Simulation summary

1. ilmenite cadmium metastannate: PBEsol volume 13.1 Å³ per atom
2. cubic ScCu₂Zn [Pm3̄m]: r2SCAN density of states within about 0.4 eV of the Fermi level 0.476 states/eV per atom, energy relative to the Fm-3m order 60.77 meV/atom
3. monoclinic Hf₂Ti₄NiSb [Pm], biaxially strained by +1.6% in the (100) plane: HSE06 density of states within about 0.2 eV of the Fermi level 0.666 states/eV per atom, energy relative to the unstrained cell 6.321 meV/atom, mean in-plane stress, positive in tension 3.507 GPa
4. hexagonal tricobalt nitride, (101̄0) biaxial strain, ε_∥ = +1.6%, ε_⊥ = 0: PBEsol net magnetic moment 0.67 μB per atom
5. Co2Ga3 [P-3m1]: OFR2 formation energy -0.27 eV per atom
6. triclinic Mo₂O₂ICl₇ [P1], pressure: 0.5 GPa: M06-SX calculated band gap 1.49 eV
7. Y2Ni3MnGe4 [P-4m2]: PBEsol volume 15.7 Å³ per atom
8. Ga3AlN4 [P3m1], -0.8% uniaxial strain along [0001]: GLLB-SC hole mass (harmonic mean over directions) 0.601 m_e